DFT results

compound  symmetry  theory  result
indium hafnium telluride (In4HfTe4)  R-3  r²SCAN+rVV10  theoretical energy band gap 0.30 eV
sodium lead thorium selenide (Na2Pb3ThSe6)  C2/m  r²SCAN+rVV10  dNN(Th–Se) 2.90 Å; dNN(Na–Se) 3.01 Å; dNN(Pb–Se) 3.02 Å
potassium calcium cobalt hydride (KCaCoH6)  F-43m  DFT-r2SCAN  conduction-band density-of-states effective mass 1.8 m_0; effective density of states at the conduction band edge at room temperature 5.8e+19 cm^-3; ΔE to next CB 2.13 eV; VB1–VB2 splitting 0.00 eV
C12H8N6  P21/c  r²SCAN+rVV10 shifted to the HSE06 gap  refractive index in the long-wavelength limit 1.91; ε∞ 3.65; refractive index at 589 nm 1.99; birefringence in the long-wavelength limit 0.519; double refraction for 589 nm light 0.593; reciprocal dispersive power 14